Computed values

When Ta2IrNi8 (space group #12) is calculated with PBEsol, the softest optical mode frequency at q = 0 (negative if unstable) is 109.8 cm-1. We ran PET-OMat-S (machine-learned potential) on MnV2Te4 (space group #8) (remark: doubtful: it relaxed to a cell whose proportions differ from the given one's by over 8%) and found that its softest optical mode frequency at q = 0 (negative if unstable) is 71.24 cm-1. When Pb4HgS3Se2 (space group I4/mmm) is calculated with MACE-MPA-0 (machine-learned potential), the softest optical mode frequency at q = 0 (negative if unstable) is -61.64 cm-1. When La2CrCo3P4 (space group #115) is calculated with MACE-MPA-0 (machine-learned potential), the softest optical mode frequency at q = 0 (negative if unstable) is 87.51 cm-1. We ran rVV10 on Cu2RhCo4Ni (space group #123) and found that its softest optical mode frequency at q = 0 (negative if unstable) is 115.7 cm-1. When ZrMnCoSn (space group F-43m) is calculated with PET-OMat-S (machine-learned potential), the softest optical mode frequency at q = 0 (negative if unstable) is 188.2 cm-1. We ran PET-OMat-S (machine-learned potential) on Zr4Ga2S (space group C2/m) and found that its softest optical mode frequency at q = 0 (negative if unstable) is 104.9 cm-1. When NbMn4Co (space group #216) is calculated with r2SCAN (remark: doubtful), the softest optical mode frequency at q = 0 (negative if unstable) is 106.8 cm-1. We ran PET-MAD-S 1.6 (machine-learned potential) on ZrPd2Ga (space group P63/mmc) and found that its softest optical mode frequency at q = 0 (negative if unstable) is 67.46 cm-1. We ran MACE-MPA-0 (machine-learned potential) on Pb2Ge3C (space group #156) and found that its softest optical mode frequency at q = 0 (negative if unstable) is 30.14 cm-1. We ran rev-vdW-DF2 on La2SnBr2 (space group #164) and found that its softest optical mode frequency at q = 0 (negative if unstable) is 66.39 cm-1. We ran r2SCAN on Ag3AuS2 (space group R32) and found that its softest optical mode frequency at q = 0 (negative if unstable) is 32.27 cm-1. We ran PET-OMAD-S (machine-learned potential) on Li2CdIn (space group #216) and found that its softest optical mode frequency at q = 0 (negative if unstable) is 125.2 cm-1. When TaPt7 (space group #139) is calculated with PET-OMat-S (machine-learned potential), the softest optical mode frequency at q = 0 (negative if unstable) is 78.60 cm-1. When NbV4Rh (space group F-43m) is calculated with PET-OMat-S (machine-learned potential), the softest optical mode frequency at q = 0 (negative if unstable) is 127.3 cm-1. When ordered SnS0.2Te0.8 (space group #166) is calculated with MACE-MPA-0 (machine-learned potential), the softest optical mode frequency at q = 0 (negative if unstable) is -37.29 cm-1.